Calculated properties

Compound & Symmetry & System & experiment & Method & Result \\
\hline
InSnSeCl & #31 & - & - & rev-vdW-DF2 & volumetric mass density 5.16 g/cm³ \\
RbGaGe$_2$O$_6$ & #43 & - & - & r2SCAN & volumetric mass density 3.77 g/cm³; E$_{compound}$ − E$_{competing}$ phases 92 meV atom⁻¹; crystal binding energy relative to isolated atoms 4.72 eV per atom \\
TaMoS$_4$ & #6 & - & - & r2SCAN & volumetric mass density 5.74 g/cm³; E$_{compound}$ − E$_{competing}$ phases 12 meV atom⁻¹; crystal binding energy relative to isolated atoms 5.31 eV per atom; DOS at E$_F$ 0.35 per eV per atom \\
ZnGa$_2$P$_4$ & #5 & - & - & r2SCAN & volumetric mass density 3.95 g/cm³; E$_{compound}$ − E$_{competing}$ phases 18 meV atom⁻¹; crystal binding energy relative to isolated atoms 3.38 eV per atom \\
Zr$_2$CuSb$_3$ & #115 & - & - & r2SCAN & volumetric mass density 7.63 g/cm³; E$_{compound}$ − E$_{competing}$ phases 65 meV atom⁻¹; crystal binding energy relative to isolated atoms 4.35 eV per atom; DOS at E$_F$ 0.45 per eV per atom \\
InTaSe2 & P-6m2 & - & - & r2SCAN+rVV10 & volumetric mass density 8.40 g/cm³; E$_{compound}$ − E$_{competing}$ phases 26 meV atom⁻¹; crystal binding energy relative to isolated atoms 4.82 eV per atom; DOS at E$_F$ 0.46 per eV per atom \\
NaVWO$_6$ & #2 & - & - & r2SCAN & volumetric mass density 5.07 g/cm³; E$_{compound}$ − E$_{competing}$ phases 3 meV atom⁻¹; crystal binding energy relative to isolated atoms 5.83 eV per atom \\
SrPo$_2$Te$_2$ & #129 & no spin & - & r2SCAN & volumetric mass density 6.86 g/cm³; crystal binding energy relative to isolated atoms 2.91 eV per atom; DOS at E$_F$ 0.232 per eV per atom \\
BaHg7Te & I4/mmm & no spin & - & r2SCAN+rVV10 & volumetric mass density 10.16 g/cm³; crystal binding energy relative to isolated atoms 1.50 eV per atom; DOS at E$_F$ 0.142 per eV per atom \\
GeSbTe$_3$ & #160 & - & - & optB86b-vdW & volumetric mass density 6.41 g/cm³; E$_{compound}$ − E$_{competing}$ phases 28 meV atom⁻¹; DOS at E$_F$ 0.57 per eV per atom \\
Cs$_3$Pt$_2$Ge$_2$Br & #63 & - & - & r2SCAN & volumetric mass density 5.63 g/cm³; E$_{compound}$ − E$_{competing}$ phases 35 meV atom⁻¹; crystal binding energy relative to isolated atoms 3.64 eV per atom; DOS at E$_F$ 0.17 per eV per atom \\
YSc$_2$Se$_3$Cl$_3$ & #13 & - & - & r2SCAN+rVV10 & volumetric mass density 3.73 g/cm³; E$_{compound}$ − E$_{competing}$ phases 28 meV atom⁻¹; crystal binding energy relative to isolated atoms 5.03 eV per atom \\
Nb$_3$SbS$_6$ & #182 & - & - & r2SCAN & volumetric mass density 4.84 g/cm³; E$_{compound}$ − E$_{competing}$ phases 18 meV atom⁻¹; crystal binding energy relative to isolated atoms 5.05 eV per atom; DOS at E$_F$ 0.02 per eV per atom \\
Cs$_2$SnSbAs & #12 & - & - & r2SCAN & volumetric mass density 4.37 g/cm³; E$_{compound}$ − E$_{competing}$ phases 1 meV atom⁻¹; crystal binding energy relative to isolated atoms 2.56 eV per atom \\
Si$_2$Se$_3$Cl$_2$ & #38 & - & - & rev-vdW-DF2 & volumetric mass density 3.30 g/cm³ \\
LiH$_3$As$_2$O$_7$ & #12 & - & - & r2SCAN & volumetric mass density 3.38 g/cm³; E$_{compound}$ − E$_{competing}$ phases -13 meV atom⁻¹; crystal binding energy relative to isolated atoms 4.00 eV per atom \\
TaBeAl3C4 & P-3m1 & - & - & r2SCAN & volumetric mass density 5.47 g/cm³; E$_{compound}$ − E$_{competing}$ phases 157 meV atom⁻¹; crystal binding energy relative to isolated atoms 6.06 eV per atom; DOS at E$_F$ 0.20 per eV per atom \\
cubic perovskite BaCeO$_3$ & - & - & BaCeO3 (tetragonal perovskite): density 6.363 g/cm³ (theoretical density) & r2SCAN+rVV10 & volumetric mass density 6.22 g/cm³; E$_{compound}$ − E$_{competing}$ phases 51 meV atom⁻¹; crystal binding energy relative to isolated atoms 6.45 eV per atom \\
Li2RuO3 & C2/m & - & - & r2SCAN & volumetric mass density 5.12 g/cm³; E$_{compound}$ − E$_{competing}$ phases -12 meV atom⁻¹; crystal binding energy relative to isolated atoms 4.71 eV per atom; DOS at E$_F$ 0.06 per eV per atom \\
NaCl & F-43m & - & NaCl (Fm-3m): cohesive energy 153 kcal/mol (six-coordinate structure); NaCl (cubic, Fm-3m): density 2.163 g/cm³ (single crystal, 298 K) & r2SCAN & volumetric mass density 1.65 g/cm³; E$_{compound}$ − E$_{competing}$ phases 113 meV atom⁻¹; crystal binding energy relative to isolated atoms 3.17 eV per atom \\
CsCd$_4$P$_3$ & #123 & - & - & r2SCAN & volumetric mass density 5.32 g/cm³; E$_{compound}$ − E$_{competing}$ phases -1 meV atom⁻¹; crystal binding energy relative to isolated atoms 2.19 eV per atom \\
Sc$_2$PtAu & #123 & - & - & PBEsol & volumetric mass density 11.05 g/cm³; DOS at E$_F$ 0.71 per eV per atom \\
LaScSb & #139 & - & - & r2SCAN & volumetric mass density 5.83 g/cm³; E$_{compound}$ − E$_{competing}$ phases -16 meV atom⁻¹; crystal binding energy relative to isolated atoms 4.54 eV per atom; DOS at E$_F$ 0.66 per eV per atom \\
LaPt & R-3 & no spin & - & r2SCAN & volumetric mass density 10.69 g/cm³; crystal binding energy relative to isolated atoms 5.99 eV per atom; DOS at E$_F$ 0.543 per eV per atom \\